Simulation summary

According to r2SCAN with the RPA's correction, a neutral O vacancy in SiTeO5 [C2/c] has an energy of a vacancy of O with the RPA's correction of 3.04 eV.
According to r2SCAN with the RPA's correction, a neutral O vacancy in CdAs2O6 [P-31m] has an energy of a vacancy of O with the RPA's correction of 4.28 eV.
According to r2SCAN with the RPA's correction, a neutral O vacancy in SnNb3O6 [P63] has an energy of a vacancy of O with the RPA's correction of 5.19 eV.
According to r2SCAN+rVV10 with the RPA's correction, the point defect V$_\text{O}^{0}$ in monoclinic MnLi$_2$O$_3$ has an energy of a vacancy of O with the RPA's correction of 3.31 eV.
According to r2SCAN with the RPA's correction, the point defect V$_\text{O}^{0}$ in trigonal CdGeTeO$_6$ [P312] has an energy of a vacancy of O with the RPA's correction of 3.17 eV.
At the r2SCAN with the RPA's correction level, a neutral O vacancy in Ba2ZrTaO6 [Fm-3m] shows an energy of a vacancy of O with the RPA's correction of 7.04 eV.
According to r2SCAN with the RPA's correction, the point defect V$_\text{O}^{0}$ in monoclinic NbO$_5$As [Cc] has an energy of a vacancy of O with the RPA's correction of 2.62 eV.
According to r2SCAN with the RPA's correction, the point defect V$_\text{O}^{0}$ in rhombohedral Ir$_4$BiPb$_3$O$_{14}$ [R$\bar{3}$m] has an energy of a vacancy of O with the RPA's correction of 0.82 eV.